{"formula": "Ca5As5P3", "sg": "Cm", "xc": "optPBE-vdW", "formation energy [eV per atom]": -0.92}
{"formula": "Ga4Al3N5AsP", "sg": "Cm", "xc": "r2SCAN+D3(BJ)", "remark": "doubtful: it includes the strain energy of another functional's geometry", "formation energy [eV per atom]": -0.69}
{"formula": "KCaP", "sg": "P-62m", "xc": "SCAN", "remark": "doubtful: it includes the strain energy of another functional's geometry", "formation energy [eV per atom]": -0.63}
{"formula": "Nb2Co3NiSi4", "sg": "C222", "xc": "rMS-RPBEl", "formation energy [eV per atom]": -0.54}
{"formula": "barium azide (BaN6)", "sg": "P21/m", "experimental value": "formation enthalpy -22.2 kJ/mol (298 K)", "xc": "PBEsol+SOC", "remark": "doubtful: it includes the strain energy of another functional's geometry", "formation energy [eV per atom]": -0.30}
{"formula": "PdC2", "sg": "Pa-3", "xc": "PBEsol", "formation energy [eV per atom]": 1.12}
{"formula": "Cu2SnBr6", "sg": "R-3", "xc": "LDA", "formation energy [eV per atom]": -0.75}
{"formula": "yttrium scandate (YScO3)", "sg": "R3c", "xc": "HSE06", "formation energy [eV per atom]": -3.76}